Simulation summary

1. Sr2ScLaIr (P4/mmm, #123): r2SCAN meta-GGA density ρ 4.805 g cm⁻³, mean nearest-neighbour (NN) spacing 3.077 angstrom, unit-cell parameter a 5.909 angstrom, lattice constant c 5.456 angstrom, average distance from the Sc site to its 12 nearest neighbors 4.074 angstrom
2. Ba3Bi2O5Se (P4/mmm, #123): r2SCAN meta-GGA density ρ 6.962 g cm⁻³, mean nearest-neighbour (NN) spacing 2.530 angstrom, unit-cell parameter a 4.547 angstrom, lattice constant c 11.41 angstrom, average distance from the Bi site to its 5 nearest neighbors 2.245 angstrom
3. CsLi2CeCl6 (R-3, #148): DFT (PBEsol) density ρ 2.648 g cm⁻³, mean nearest-neighbour (NN) spacing 2.656 angstrom, unit-cell parameter a 6.644 angstrom, lattice constant c 24.59 angstrom, average distance from the Li site to its 6 nearest neighbors 2.594 angstrom
4. Zr2RhZn (Fm-3m, #225): r2SCAN meta-GGA density ρ 8.037 g cm⁻³, mean nearest-neighbour (NN) spacing 2.866 angstrom, unit-cell parameter a 6.618 angstrom, average distance from the Zr site to its 8 nearest neighbors 2.866 angstrom
5. Ba2Sb (Fm-3m): r2SCAN meta-GGA density ρ 4.687 g cm⁻³, mean nearest-neighbour (NN) spacing 3.573 angstrom, unit-cell parameter a 8.251 angstrom, average distance from the Sb site to its 8 nearest neighbors 3.573 angstrom; vs experimental value: Ba2Sb (La2Sb type, I4/mmm): density 5.23 g/cm³ (X-ray diffraction)
6. CoNiCuIn (Pmmm, #47): r2SCAN meta-GGA density ρ 9.231 g cm⁻³, mean nearest-neighbour (NN) spacing 2.622 angstrom, mean interatomic distance between nickel and its 12 nearest neighbouring atoms 2.661 angstrom, mean interatomic distance between cobalt and its 12 nearest neighbouring atoms 2.661 angstrom
7. Mg2Be2SSe3 (P3m1, #156): r2SCAN meta-GGA density ρ 3.354 g cm⁻³, mean nearest-neighbour (NN) spacing 2.294 angstrom, unit-cell parameter a 3.859 angstrom, lattice constant c 12.88 angstrom, average distance from the Mg site to its 4 nearest neighbors 2.473 angstrom
8. AuAg (P-6m2, #187): r2SCAN meta-GGA density ρ 11.84 g cm⁻³, mean nearest-neighbour (NN) spacing 2.799 angstrom, unit-cell parameter a 4.196 angstrom, lattice constant c 2.805 angstrom, average distance from the Ag site to its 8 nearest neighbors 2.801 angstrom
9. iron diboride (R-3m, #166): r2SCAN meta-GGA density ρ 5.754 g cm⁻³, mean nearest-neighbour (NN) spacing 1.866 angstrom, unit-cell parameter a 2.987 angstrom, lattice constant c 17.35 angstrom, average distance from the Fe site to its 10 nearest neighbors 2.124 angstrom
10. LaSr4 (R-3m): r2SCAN meta-GGA density ρ 3.227 g cm⁻³, mean nearest-neighbour (NN) spacing 3.963 angstrom, unit-cell parameter a 6.593 angstrom, lattice constant c 20.07 angstrom, average distance from the La site to its 8 nearest neighbors 4.005 angstrom
11. TiCuPtAl (F-43m, #216): r2SCAN meta-GGA density ρ 9.697 g cm⁻³, mean nearest-neighbour (NN) spacing 2.647 angstrom, unit-cell parameter a 6.113 angstrom, average distance from the Cu site to its 12 nearest neighbors 2.783 angstrom
12. Ag2ZnSnS3Se (Cm, #8): r2SCAN meta-GGA density ρ 5.039 g cm⁻³, mean nearest-neighbour (NN) spacing 2.422 angstrom, unit-cell parameter a 7.914 angstrom, cell length b 7.780 angstrom, lattice constant c 7.313 angstrom, β angle of the conventional unit cell 122.7 deg
13. RuRh3Sn8 (P422, #89): r2SCAN meta-GGA density ρ 9.570 g cm⁻³, mean nearest-neighbour (NN) spacing 2.787 angstrom, unit-cell parameter a 6.427 angstrom, lattice constant c 5.711 angstrom, mean interatomic distance between ruthenium and its 10 nearest neighbouring atoms 2.796 angstrom, mean interatomic distance between rhodium and its 10 nearest neighbouring atoms 2.815 angstrom
14. TiReSn2S8 (C2/m, #12): r2SCAN meta-GGA density ρ 4.538 g cm⁻³, mean nearest-neighbour (NN) spacing 2.430 angstrom, unit-cell parameter a 12.43 angstrom, cell length b 7.487 angstrom, lattice constant c 6.817 angstrom, β angle of the conventional unit cell 122.9 deg
15. CaPdRuGe2 (I-4m2, #119): r2SCAN meta-GGA density ρ 7.185 g cm⁻³, mean nearest-neighbour (NN) spacing 2.612 angstrom, unit-cell parameter a 4.154 angstrom, lattice constant c 10.52 angstrom, average distance from the Pd site to its 4 nearest neighbors 2.460 angstrom
16. HfTi2FeOs2Al6 (Imm2, #44): r2SCAN meta-GGA density ρ 8.360 g cm⁻³, mean nearest-neighbour (NN) spacing 2.597 angstrom, unit-cell parameter a 4.333 angstrom, cell length b 13.04 angstrom, lattice constant c 6.132 angstrom, mean interatomic distance between osmium and its 14 nearest neighbouring atoms 2.837 angstrom
17. TaV7W2Cr2 (I4mm, #107): DFT (PBEsol) density ρ 10.37 g cm⁻³, mean nearest-neighbour (NN) spacing 2.573 angstrom, unit-cell parameter a 4.239 angstrom, lattice constant c 17.98 angstrom, mean interatomic distance between tantalum and its 14 nearest neighbouring atoms 2.778 angstrom, mean interatomic distance between vanadium and its 14 nearest neighbouring atoms 2.769 angstrom
18. Au3VS2Te2 (Cmm2, #35): r2SCAN meta-GGA density ρ 7.298 g cm⁻³, mean nearest-neighbour (NN) spacing 2.427 angstrom, unit-cell parameter a 8.241 angstrom, cell length b 8.847 angstrom, lattice constant c 5.999 angstrom, average distance from the Au site to its 6 nearest neighbors 2.723 angstrom
19. SrCaAl2Si2O8F2 (C2, #5): r2SCAN meta-GGA density ρ 3.780 g cm⁻³, mean nearest-neighbour (NN) spacing 1.774 angstrom, unit-cell parameter a 6.510 angstrom, cell length b 8.598 angstrom, lattice constant c 6.965 angstrom, β angle of the conventional unit cell 114.5 deg
20. Ta2Ti2Ir3Rh (Fmmm, #69): r2SCAN meta-GGA density ρ 15.37 g cm⁻³, mean nearest-neighbour (NN) spacing 2.744 angstrom, unit-cell parameter a 7.322 angstrom, cell length b 8.179 angstrom, lattice constant c 8.209 angstrom, average distance from the Ti site to its 12 nearest neighbors 2.797 angstrom
21. lithium hexafluorotantalate (Fm-3m, #225): HSE06 hybrid DFT density ρ 4.091 g cm⁻³, mean nearest-neighbour (NN) spacing 1.919 angstrom, unit-cell parameter a 7.884 angstrom, average distance from the Ta site to its 6 nearest neighbors 1.902 angstrom
22. YCu2Ga2 (I4/mmm, #139): DFT (PBEsol) density ρ 7.151 g cm⁻³, mean nearest-neighbour (NN) spacing 2.530 angstrom, unit-cell parameter a 4.007 angstrom, lattice constant c 10.28 angstrom, average distance from the Cu site to its 5 nearest neighbors 2.423 angstrom
23. ScNiSi (P-62m, #189): r2SCAN meta-GGA density ρ 5.044 g cm⁻³, mean nearest-neighbour (NN) spacing 2.505 angstrom, unit-cell parameter a 6.482 angstrom, lattice constant c 3.575 angstrom, average distance from the Si site to its 12 nearest neighbors 2.729 angstrom
24. Ta3NbRu4 (Imm2, #44): r2SCAN meta-GGA density ρ 13.71 g cm⁻³, mean nearest-neighbour (NN) spacing 2.703 angstrom, unit-cell parameter a 6.062 angstrom, cell length b 6.780 angstrom, lattice constant c 6.127 angstrom, mean interatomic distance between tantalum and its 14 nearest neighbouring atoms 2.925 angstrom